r2SCAN + transition-state theory with r2SCAN vibrations gives NiSi (No. 62) (exactly stoichiometric) (remark: this method missed its lab check on diffusion in compounds; a lower path may exist) a diffusion activation energy Q of Si in the c direction at 300 °C (net atomic transport, not tracer) of 2.93 eV, a log₁₀ of the c-axis Si diffusivity for net mass transport (not the tracer diffusivity) in cm²/s at 100 °C of -40.5, a log₁₀ of the c-axis Si diffusivity for net mass transport (not the tracer diffusivity) in cm²/s at 300 °C of -26.7, a log₁₀ of the c-axis Si diffusivity for net mass transport (not the tracer diffusivity) in cm²/s at 400 °C of -22.9, a D0 of Si for net transport (not tracer), ∥ c of 0.1 cm²/s and an activation volume for net-transport (non-tracer) diffusion of Si along the c axis of 1.25 atomic volumes.